Computed values

Al replacing Bi in A15 Nb3Bi (1 in 8) was studied in PBEsol, where its density of states within about 0.4 eV of the Fermi energy equals 0.912 states/eV per atom.
TiNbAlN (P-6m2) was studied in r2SCAN, where its density of states within about 0.4 eV of the Fermi energy equals 0.430 states/eV per atom.
Within HSE06, a Ga substitutional on Zn (Ga(Zn)) in hexagonal ZnNb4C2P (P-6m2) (substituted fraction x = 1/4) is found to have a density of states within about 0.4 eV of the Fermi energy of 0.274 states/eV per atom.
An Al substitutional on Pt (Al(Pt)) in Cu3Au-type Pt3Ti (substituted fraction x = 1/24) was studied in HSE03, where its density of states within about 0.4 eV of the Fermi energy equals 0.625 states/eV per atom.
Within r2SCAN, a Hg substitutional on Ga (Hg(Ga)) in tetragonal ordered In0.5Ga0.5S (I4/mcm) (substituted fraction x = 1/8) is found to have a density of states within about 0.4 eV of the Fermi energy of 0.191 states/eV per atom.
Within r2SCAN, a Hf substitutional on Zr (Hf(Zr)) in L12 Rh3Zr (substituted fraction x = 1/8) is found to have a density of states within about 0.4 eV of the Fermi energy of 0.852 states/eV per atom.
Within PBEsol, a neutral Se vacancy (V(Se)) (3-fold site) in rhombohedral CrMn4Se8 (R-3m) (26-atom supercell) is found to have a density of states within about 0.4 eV of the Fermi energy of 0.625 states/eV per atom, a spin polarization near E_F of -16.45 %, a M_tot per cell of 34.2 Bohr magnetons and a maximum atom-resolved spin moment of 3.925 Bohr magnetons.
Neutral Sb on the Os site (Sb(Os)) in cubic Os4BaSb12 (Im-3) (34-atom supercell) was studied in HSE06, where its density of states within about 0.4 eV of the Fermi energy equals 0.195 states/eV per atom.
A neutral Pt vacancy in CoPtNi6 (P4/mmm) (32-atom cell) was studied in r2SCAN, where its density of states within about 0.4 eV of the Fermi energy equals 1.089 states/eV per atom, its spin polarization near E_F equals -72.87 %, its M_tot per cell equals 26.3 Bohr magnetons and its maximum atom-resolved spin moment equals 2.052 Bohr magnetons.
Neutral Rh on the Ni site (Rh(Ni)) in tetragonal NiRhYB2C (I-4m2) (30-atom supercell) was studied in HSE06, where its density of states within about 0.4 eV of the Fermi energy equals 0.170 states/eV per atom.
Within HSE06, a neutral Ag vacancy (next to 12 Ag) in Au3Ag5In4 (P3m1) (48-atom cell) is found to have a density of states within about 0.4 eV of the Fermi energy of 0.258 states/eV per atom.
Within HSE06, a neutral Pd vacancy (V(Pd)) (site 3 of 3) in orthorhombic Cu3Pd5 (Cmmm) (32-atom supercell) is found to have a density of states within about 0.4 eV of the Fermi energy of 0.496 states/eV per atom.
Within TM, a neutral K vacancy (V(K)) in monoclinic TlKTe5 (Cm) (28-atom supercell) is found to have a density of states within about 0.4 eV of the Fermi energy of 0.388 states/eV per atom.
Y4BiAsTe2 (P2/m) was studied in r2SCAN, where its density of states within about 0.4 eV of the Fermi energy equals 0.378 states/eV per atom.
orthorhombic PtCdGe (Pnma) was studied in OFR2, where its density of states within about 0.4 eV of the Fermi energy equals 0.331 states/eV per atom.
Within rev-vdW-DF2, Ta substituting for Y (next to 3 As, 2 Bi and 1 Se) in Y4BiAs2Se (P2/m) (1 in 16) is found to have a density of states within about 0.4 eV of the Fermi energy of 0.317 states/eV per atom.
A Ru substitutional on Fe (Ru(Fe)) in triclinic Ni3Co3Fe2 (P-1) (substituted fraction x = 1/8) was studied in r2SCAN, where its density of states within about 0.4 eV of the Fermi energy equals 0.905 states/eV per atom, its spin polarization near E_F equals -65.00 %, its M_tot per cell equals 49.72 Bohr magnetons and its maximum atom-resolved spin moment equals 2.761 Bohr magnetons.
Within r2SCAN+SOC, a Sn substitutional on Ge (Sn(Ge)) (site 3 of 6) in monoclinic Ge6Si3C (Cm) (substituted fraction x = 1/18) is found to have a density of states within about 0.4 eV of the Fermi energy of 0.058 states/eV per atom.
tetragonal AuPt2Sc3 (P4/mmm) was studied in r2SCAN, where its density of states within about 0.4 eV of the Fermi energy equals 0.585 states/eV per atom.
Within PBEsol, an As substitutional on Si (As(Si)) (site 5 of 8) in monoclinic GeSi4C2 (Cm) (substituted fraction x = 1/24) is found to have a density of states within about 0.4 eV of the Fermi energy of 0.215 states/eV per atom.
Within AM05, Ti4Ta2C5 (C2/m) is found to have a density of states within about 0.4 eV of the Fermi energy of 0.326 states/eV per atom.
Within rVV10, 1T-titanium diselenide (P-3m1) is found to have a density of states within about 0.4 eV of the Fermi energy of 0.387 states/eV per atom.
Within r2SCAN+SOC, a neutral Nb vacancy (V(Nb)) (site 3 of 4) in monoclinic Nb4Ta2C3 (Cm) (27-atom supercell) is found to have a density of states within about 0.4 eV of the Fermi energy of 0.432 states/eV per atom.
Pd substituting for Rh (next to 2 Cu, 6 Mg and 6 Rh) in Mg5Rh6Cu (C2/m) (1 in 12) was studied in PBEsol, where its density of states within about 0.4 eV of the Fermi energy equals 0.840 states/eV per atom.